First-principles data

Formula; Space group; Case; Functional; Remark; ⁹¹Zr anisotropic hyperfine coupling constant b (A∥ = a + 2b) [MHz]
monoclinic ZrO2; P21/c; La on Zr's site next to interstitial H, charge -1, spin 1/2, about C1 symmetry, nucleus: Zr with 7 O at 2.04 to 2.26 Å, 3.34 Å from the atom with the most spin; PBEsol on HSE06 geometries; "hardly checked against measurements for such a metal; this charge is never the stable one; the orbital term is left out, and may be large; the isotropic part lacks core polarization"; -2.13
ordered Hf0.5Zr0.5O2; Pc, monoclinic; Al_Hf-W_Hf pair, polar orthorhombic phase, Hf and Zr in alternate (001) planes, charge -1, spin 1, about C1 symmetry, nucleus: Zr with 7 O at 2.09 to 2.29 Å, 3.38 Å from the atom with the most spin; HSE06; "hardly checked against measurements for such a metal; the isotropic part lacks core polarization"; -0.54